First-principles data

Al on Y's site next to Al on Y's site in cubic Y2O3 (Ia-3) (charge -1, spin 1/2, on the Y site with 6 O at a mean 2.28 Å and the Y site with 6 O at a mean 2.28 Å, about C1 symmetry, nucleus: Al with 4 O at 1.82 to 1.86 Å, part of the defect, 3.26 Å from the atom with the most spin) was studied in HSE06 (remark: the isotropic part lacks core polarization), where its principal ²⁷Al hyperfine value (smallest in size) equals 27.9 MHz, its principal ²⁷Al hyperfine value (middle in size) equals 28.2 MHz and its principal ²⁷Al hyperfine value (largest in size) equals 30.0 MHz.
The (Y$_\text{Al}$ + v$_\text{Al}$) complex in wurtzite AlN (#186) (charge 0, spin 3/2, about Cs symmetry, nucleus: Al with 4 N at 1.87 to 1.89 Å, 1.87 Å from the atom with the most spin, mean of 2 alike) was studied in HSE06 (remark: the isotropic part lacks core polarization), where its principal ²⁷Al hyperfine value (smallest in size) equals -8.66 MHz, its principal ²⁷Al hyperfine value (middle in size) equals -9.70 MHz and its principal ²⁷Al hyperfine value (largest in size) equals -9.92 MHz.
Within HSE06, Al$_\text{Si}$ in tetragonal ZrSiO$_4$ (#141) (charge +1, spin 1, about C2 symmetry, nucleus: Al with 4 O at 1.68 to 1.79 Å, part of the defect, 1.79 Å from the atom with the most spin) (remark: a lower, rearranged state exists; the isotropic part lacks core polarization) is found to have a principal ²⁷Al hyperfine value (smallest in size) of -20.8 MHz, a principal ²⁷Al hyperfine value (middle in size) of -22.6 MHz and a principal ²⁷Al hyperfine value (largest in size) of -24.0 MHz.
Within HSE06, Pt$_\text{i}$ in α-Al$_2$O$_3$ (#167) (charge -1, spin 1/2, about C1 symmetry, nucleus: Al with 4 O at 1.77 to 2.00 Å, 2.29 Å from the atom with the most spin) (remark: this charge is never the stable one; the isotropic part lacks core polarization) is found to have a principal ²⁷Al hyperfine value (smallest in size) of 119 MHz, a principal ²⁷Al hyperfine value (middle in size) of 119 MHz and a principal ²⁷Al hyperfine value (largest in size) of 137 MHz.